DFT results

1. low-density a-InGaZnO4 (ρ = 5.24 g/cm³), O atom (bonded to 4 In; to 3 In without the defect; 3.99 Å from the defect) at interstitial H (charge -1; as a hydroxyl; nearest metals Ga at 2.5 Å, In at 2.6 Å, In at 2.8 Å, In at 2.8 Å and In at 3.1 Å): r2SCAN (remark: not checked against measurements; a learned potential made the glass; metals trap two of the electrons, and in HSE06 such forms are almost never as stable as charge +1; without the cell's charged background, about 0.2 eV higher per unit of positive charge; with the core hole its sign may differ) O 1s BE shift (initial state only) vs. mean O BE of the defect-free film -0.16 eV, initial-state O 1s core-level binding energy shift relative to the same atom in the defect-free structure 0.20 eV